First-principles data

| formula | space group | case | functional | remark | result |
|---|---|---|---|---|---|
| p(2×2) asymmetric-dimer phase of bare Ge(100) | - | band of the Ge-N stretch of N bonded to two C and Ge (the higher in wavenumber of 2 such; one mode per cell) at the reacting site after the step Hf(NEtMe)4 → Hf(NEtMe)3* + NEtMe*, cell area 1.3 nm² | PBEsol | another conformer than in r2SCAN+rVV10; the product may have lower forms | average interatomic distance in the bonds that stretch 1.880 angstrom |
| orthorhombic Ta3N5 | Cmcm | lead substitutional on tantalum (Pb_Ta), 8f Wyckoff site, 6 N neighbours, mean distance 2.09 Å | r2SCAN with HSE06 band edges | a charge may not be stable; a further charge may be stable; this method missed its lab check | q_min (lowest stable charge state) -3 e |
| tetragonal (P42/nmc) HfO2 with Sc on 6.25% of the cation sites and compensating vacancies on 1.56% of the O sites | - | clamped to the polar phase's (111) plane at -1% biaxial strain, in its own lowest orientation, one quasi-random Hf30Sc2O63 cell | r2SCAN+rVV10 | the tetragonal cell is distorted, and is tetragonal only on average | average bond length lav of Sc 2.139 angstrom |
| reactant complex of the gas-phase oxidative addition Ru(cod)(CO)2 + SiH2Cl2 → RuH(SiHCl2)(cod)(CO)2 | - | singlet; cod: 1,5-cyclooctadiene | PBE0-D3(BJ)//ωB97X-D3(BJ) | not checked against measurements | ΔH_298 with respect to the isolated reactants -31.6 kJ/mol |
| amorphous In-Ga oxide (In:Ga = 2:1) | - | O atom (bonded to 2 In and 2 Ga at 1.85 to 2.29 Å), defect-free, quenched sample 8 | LAK on r2SCAN geometries | such values missed their lab check; a learned potential made the glass | ¹⁷O quadrupole coupling constant (C_Q) -2.30 MHz |
| the reaction Cu(hfac)(cod)(g) + 2 Al(CH3)3(g) → CuAl2(s) + cod(g) + CHCCHCCF2(g) + 2 HCHO(g) + 4 CH3F(g) + 1/2 H2(g) | - | cod: 1,5-cyclooctadiene, hfac: hexafluoroacetylacetonate | ωB97M(2) with measured sublimation enthalpies and rev-vdW-DF2's formation energy of the solid | the same calculation in ωB97M-V missed its lab check | reaction enthalpy at 298 K 6.78 eV |
| amorphous 1:3:2 indium-gallium-zinc oxide | - | O atom (bonded to 1 In and 3 Zn; 3.33 Å from the defect) at interstitial H (charge +1; as a hydroxyl; nearest metals Ga at 2.4 Å, Zn at 2.6 Å, In at 3.0 Å, Ga at 3.1 Å and Zn at 3.3 Å) | LAK on r2SCAN geometries | such values missed their lab check; a learned potential made the glass | ¹⁷O quadrupole coupling constant (C_Q) -2.13 MHz |
| a-In-Ga-O (cation ratio In:Ga = 1:2) | - | O atom (neighbours In at 2.11 Å (which has 6 O), In at 2.20 Å (5 O), In at 2.24 Å (5 O), In at 2.29 Å (6 O)), pristine structure from quench run 2, 1 eV line broadening, absolute energy scale set by the measured peak of ZnO | LAK with a full core hole on r2SCAN geometries | such values missed their lab check; a learned potential made the glass | onset energy of the oxygen K-edge NEXAFS spectrum at the 0.25 Mb level 531.38 eV; center of mass of the O K-edge XAS spectrum between 528 and 548 eV 538.32 eV; energy of the 1st of 4 peaks in the oxygen K-edge X-ray absorption spectrum 532.9 eV; O K-edge photoabsorption peak location (no. 2 of 4) 535.8 eV; O K-edge XANES peak position (peak 3 of 4) 539.5 eV; O K-edge XANES peak energy (peak 4 of 4) 544.7 eV |
| an O vacancy near the interface of Al2SiO5 on GaN(0001) | - | 4.0 Å into the amorphous Al2SiO5 from interface 1, the Ga face, (0001), of GaN against Al2SiO5, at a site bonded to 2 Al + 1 Si | HSE06 | one site in one model; a metastable level; a nearby site is lower; a lower state of another sort isn't counted; includes a wider rearrangement of the stack; this method missed its lab check | defect transition level (+1/0) above EV of GaN 2.13 eV; conduction band minimum of GaN minus the (+1/0) charge transition level 1.08 eV; (+1/0) charge transition level above the VBM of amorphous Al2SiO5 2.98 eV; CTL (+1/0) depth below the a-Al2SiO5 CBM 2.74 eV |
| gaseous CClBr2 | - | name: dibromochloromethyl radical | G0W0@ωB97X-D3(BJ)//ωB97X-D3(BJ) | not checked against measurements | electron binding energy of occupied level 1, numbered downward from the highest with degenerate levels taken together 8.5 eV; electron binding energy of occupied level 2, numbered downward from the highest with degenerate levels taken together 10.9 eV; electron binding energy of occupied level 3, numbered downward from the highest with degenerate levels taken together 11.1 eV; electron binding energy of occupied level 4, numbered downward from the highest with degenerate levels taken together 11.5 eV; electron binding energy of occupied level 5, numbered downward from the highest with degenerate levels taken together 11.8 eV; electron binding energy of occupied level 6, numbered downward from the highest with degenerate levels taken together 12.3 eV |
| Al(N(CH3)2)2(EtCp) adsorbed on Al-terminated Ni2Al3(10-11) | - | - | RPBE//rev-vdW-DF2 | the same calculation in rev-vdW-DF2 missed its lab check on binding energies; an adsorbate's ring lies on the surface, and has nearly left its metal | harmonic free energy of adsorption at 10 Pa and 200 °C 0.55 eV; harmonic free energy of adsorption at 10 Pa and 300 °C 0.92 eV; harmonic free energy of adsorption at 10 Pa and 400 °C 1.29 eV |
| C | Fd-3m | B on C's site next to Mg on C's site, charge 0, Cs but nearly C3v symmetry | PBEsol at r2SCAN's lattice | - | average B–C bond length over 3 bonds to the defect B 1.520 angstrom |
| *CH3OH → *CH2OH + *H on N(CH3)2*-precovered Mo(321), 3.6 N(CH3)2* nm⁻² | - | surface cell area 1.11 nm² | RPBE//rev-vdW-DF2 | not checked against measurements | reaction energy E_rxn, non-interacting separate adsorbates 0.02 eV |
| Si | - | antimony-platinum pair (Sb_Si–Pt_Si), ground-state configuration in each charge state | HSE06 | the spin is unsure | lowest principal value of the elastic dipole tensor for q = -1, EF = E_VBM (positive = expansive) -3.5 eV; middle eigenvalue of the elastic dipole tensor, charge state -1, EF at the valence band maximum (positive for lattice expansion) 10.9 eV; maximum eigenvalue of the elastic dipole tensor Pij for q = -1 and EF = E_VBM (positive = expansive) 11.4 eV |
| O vacancy near the interface of SiO2 on Si3N4 (model 2) | - | site in the amorphous SiO2 film, 5.4 Å off interface 1, CN = 2 (Si) | TASK | one site in one model; one charge is only metastable; the carrier is trapped on other atoms nearby; its rebonding leaves an atom further out short of a bond; the same calculation in HSE06 missed its lab check | (+1/0) charge transition level above the VBM of amorphous Si3N4 -1.11 eV |
| cubic Rh | Fm-3m | unsupported (111) film with a thickness of 3.95 nm, made, 18-layer slab at 300 K, current in the [1-21] direction | r2SCAN | not checked against measurements; magnetic here, unlike the bulk, perhaps spuriously; functionals differ widely on its moments | ballistic conductance per unit width 91.1 G₀/nm; Sharvin conductance per unit area 1.79 ×10¹⁵ S/m²; specific ballistic conductance (G/A) divided by its bulk value 0.774; σ/σ_bulk in the constant relaxation time approximation with τ = τ_bulk 0.665; G↑/(G↑ + G↓) in the ballistic limit (↑ = majority spin) 50 % |
| aqueous-phase scission of the silicon–oxygen bond in Si(OSiH3)(OH)2-OSiH3 (a molecular model for SiO2) by H3PO4 | - | etchant 1 mol dm⁻³, 1 additional explicit solvent water, associative mechanism | LC-ωPBE-D3(BJ)/SMD//B3LYP-D4 | this method missed its lab check | Gibbs free energy of association of the separated reactants into the reactant complex at 25 °C 16.7 kJ/mol; G_rel of the 1st TS (forming Si–O bond, 25 °C, zero at separated reactants) 49.3 kJ/mol; Gibbs energy change from the separated reactants to the first intermediate (adduct) at 25 °C 41.2 kJ/mol; Gibbs free energy of the second transition state (H transfer) relative to the separated reactants at 25 °C 77.1 kJ/mol; Gibbs free energy change from the separated reactants to the second intermediate, an adduct, at 25 °C 57.5 kJ/mol; free energy of the third transition state (Si-O bond breaking) with respect to the isolated reactants at 25 °C 60.4 kJ/mol |
| the gas-phase protolysis SiCl(CH3)3 + PH3 → CH3SiCl(CH3)PH2 + CH4 | - | - | transition-state theory with Eckart tunneling on r2SCAN-D4//ωB97X-D3(BJ) | the same calculation in ωB97M-V missed its lab check on rates | log10(k∞/cm³ molecule⁻¹ s⁻¹) at 100 °C -49.0; log10(k∞/cm³ molecule⁻¹ s⁻¹) at 200 °C -41.6; log10(k∞/cm³ molecule⁻¹ s⁻¹) at 300 °C -36.7; log10(k∞/cm³ molecule⁻¹ s⁻¹) at 400 °C -33.2 |
| 3C-SiC | F-43m | interstitial C, net spin 1 μB at charge +1 and 2 μB at charge 0 | DD-r2SCAN | the spin is unsure | offset ΔQ of the potential energy curve minima for charge states +1 and 0 0.98 amu^½ Å; ΔR_max between charge states +1 and 0 0.07 angstrom |
| otherwise clean GaP(001)-2×4 with mixed dimers | - | reaction Cl* → Cl(g) (desorption of a radical) at a surface Ga atom, a neighbouring P bears nothing, 2.36 nm² cell | r2SCAN+rVV10 | not checked against measurements | energy change on desorption 2.80 eV |
| monoclinic ZrO2 | - | selenium substitutional on oxygen (Se_O), charge -1, spin 1/2, on the O site with 3 Zr at a mean 2.09 Å, about C1 symmetry, nucleus: Zr with 7 O at 2.04 to 2.34 Å and 1 Se at 3.42 Å, 4.03 Å from the atom with the most spin | DD-PBE0 on HSE06 geometries | not checked against measurements; the sign means little, as η is near 1 | ⁹¹Zr quadrupole coupling constant CQ 28.4 MHz |
| wurtzite AlN alloyed with Mg and Ge at 25% and 25% of the cation sites, respectively | - | fully relaxed, single Al24Mg12Ge12N48 SQS | HSE06 on r2SCAN+rVV10 geometries | this method missed its lab check | computed bandgap energy (counting any defect levels) 3.09 eV |
| fluorinated (111)-oriented bixbyite Y2O3 surface with 3.1 μ-F per nm² | - | surface F atom (bonded to 3 Y; 0.3 Å above the adsorbate-free surface's top heavy atom) beside reacted SiMe3Cl (split into C3H9Si (on O) and Cl (on Y)), areal coverage of 0.52 per square nanometer | r2SCAN on r2SCAN+rVV10 geometries | other products may be lower | Bader atomic charge q(F) in the electronic ground state -0.84 e; q_Bader(F) with the core hole (hole charge included) -0.05 e |
| gas-phase dissociative ionization e⁻ + MnCp(CO)(PF3) → MnCp(CO)⁺ + PF3 + 2 e⁻ | - | - | ωB97M-V//ωB97X-D3(BJ) | not checked against measurements; a ground state's spin is unsure | thermochemical reaction threshold ΔE(0 K) 6.95 eV |
| HCN adsorbate on the Al3Sc(111) slab with mixed Al–Sc termination and a pre-existing N adlayer of 12.1 atoms/nm² | - | surface cell area 1.16 nm² | rev-vdW-DF2 | this method missed its lab check on clean surfaces; the surface itself rearranges; the layer has a lower arrangement that the search missed; may include a further rebuilding of the surface | adsorbate binding energy (negative = attractive) -3.17 eV; adsorption energy penalty vs. the clean surface (positive = weaker binding) -1.43 eV |
| amorphous In-Ga-Zn oxide (In:Ga:Zn = 5:1:6) | - | O atom (bonded to 2 In and 2 Zn at 2.00 to 2.10 Å), defect-free, quenched sample 5 | LAK on r2SCAN geometries | such values missed their lab check; a learned potential made the glass | ¹⁷O quadrupole coupling constant (C_Q) 2.90 MHz |
| GaN(0001) with three Cl for every four top Ga atoms | - | one impact of a neutral 25 eV Ar atom, along the normal, straight-in line passing 1.42 Å from Cl (z = +1.8 Å) and 0.16 Å from Ga (z = −0.1 Å), z from the top, slab at 0 K, when the projectile feels its largest force | r2SCAN | not checked against measurements; one trajectory, not a mean | relative potential energy (reference: substrate at rest, projectile far from the surface) 11.16 eV |
| the aqueous cleavage of the Si-C bond of Si(OH)3-CH3 (a cluster model of a low-k organosilicate) by water | - | no further explicit waters, etchant at 1 mol/L, direct path with no adduct | DLPNO-CCSD(T)/CBS//B3LYP-D4 plus ωB97M-V/SMD solvation | this method missed its lab check | Gibbs free energy of association of the separated reactants into the reactant complex at 25 °C 9.7 kJ/mol; free-energy level of the transition state relative to the separated reactants, Si-O bond making with Si-C scission and H transfer, 25 °C 219.8 kJ/mol; Gibbs free energy of the product complex relative to the separated reactants at 25 °C -77.3 kJ/mol |
| polar orthorhombic (Pca21) ZrO2 with Nd on 6.25% of the cation sites and compensating vacancies on 1.56% of the O sites | - | (001) film, 0% biaxial strain, Zr30Nd2O63 SQS cell, homogeneous polarization switching via Pbcm with O crossing the cation planes | PBEsol | the same calculation in r2SCAN+rVV10 missed its lab check; real films switch at far lower fields | intrinsic coercive field from the maximum slope of the switching path, forward 15.2 MV/cm; backward-switching intrinsic Ec, from the steepest gradient of the energy–polarization path 14.7 MV/cm |
| cubic ordered Mg0.25Zn0.75Se | P-43m | aluminum at an interstitial site (Al_i), atomically ordered alloy | DD-RSH-CAM | a lower state may be missing; the guest may have taken a host atom's site; this method missed its lab check | ε(3+/+) − Ev 1.98 eV; Ec − ε(3+/+) 1.40 eV; ε(+/−) − Ev 3.20 eV; Ec − ε(+/−) 0.17 eV |
| exit-channel complex of the gas-phase NiCl2 + Zn(C2H5)2 → Ni(C2H5)Cl + Zn(C2H5)Cl ligand exchange | - | triplet state | PW6B95-D3(BJ)//ωB97X-D3(BJ) | not checked against measurements | ΔH_298 with respect to the isolated reactants -136.5 kJ/mol |
| orthorhombic (Pca2_1) ZrO2(001) ferroelectric capacitor with Ti-terminated TiN(111) electrodes at zero bias | - | abrupt monodomain MFM stack, ferroelectric of 10 cation layers, rs-TiN strained to its lattice, P with respect to cubic fluorite | LDA on r2SCAN+rVV10 geometries | the same calculation in r2SCAN+rVV10 missed its lab check; a band edge is near the Fermi level in r2SCAN+rVV10, so carriers may spill into the film; electrons in the film probably pin an interface's barrier; includes any change in the interface's bonding | n-type SBH difference between polarization states (away from minus toward the electrode) 0.53 eV |